Crystal & Space group & Case & Functional & Result \\
\hline
smithsonite (ZnCO3) & R-3c & - & PBEsol & harmonic average of the effective mass of holes over crystal directions 1.658 m₀; G_VRH 55.25 GPa; Hill Young's modulus E_H 145.3 GPa; second-order elastic constant C11 257.9 GPa; second-order elastic constant C12 116.6 GPa; second-order elastic constant C13 81.99 GPa \\
Cu3Au-type Pt3In & - & (001) biaxial strain, ε = -1.5% & PBEsol & bulk resistivity at room temperature 19.6 μΩ-cm \\